crystal	space group	theory	result
yttrium sulfide	#167	r2SCAN meta-GGA	mean surface energy of the equilibrium shape 0.59 J/m²; share of the equilibrium shape on its main form of face 63 %; flatness of the equilibrium shape 1.56; elongation of the equilibrium shape 1; sphericity of the equilibrium shape 0.84; formation energy of a 5 nm particle -2.255 eV per atom
Rb3Al11O18	P21/m	r²SCAN+rVV10	mean surface energy of the equilibrium shape 0.70 J/m²; share of the equilibrium shape on its main form of face 65 %; flatness of the equilibrium shape 3.73; elongation of the equilibrium shape 1.01; sphericity of the equilibrium shape 0.67; formation energy of a 5 nm particle -3.029 eV per atom
NaTiW5Si12N24	#25	r²SCAN+rVV10	mean surface energy of the equilibrium shape 0.67 J/m²; share of the equilibrium shape on its main form of face 84 %; flatness of the equilibrium shape 10.45; elongation of the equilibrium shape 1.03; sphericity of the equilibrium shape 0.43
TaTeSe	#12	r²SCAN+D4	mean surface energy of the equilibrium shape 0.31 J/m²; share of the equilibrium shape on its main form of face 45 %; flatness of the equilibrium shape 2.07; elongation of the equilibrium shape 1.02; sphericity of the equilibrium shape 0.82; formation energy of a 5 nm particle -0.591 eV per atom